First-principles data

orthorhombic ordered Cd0.75Mg0.25O (Pmmm) / mBEEF / mean atomic volume 12.5 Å3/atom
tetragonal ordered LiCl0.5I0.5 (I-42d), -3% biaxial strain in the (001) plane / PBEsol / E_strain 2.731 meV atom⁻¹ / average in-plane stress (tensile positive) -0.605 GPa
orthorhombic GaNi4Sc (Cmmm) / LDA / mean atomic volume 12.5 Å3/atom
rhombohedral ordered Mg0.25Zn0.75Se (R3m) / PET-MAD-S 1.6+D3(BJ) (machine-learned potential) / heat of formation -1.00 eV atom⁻¹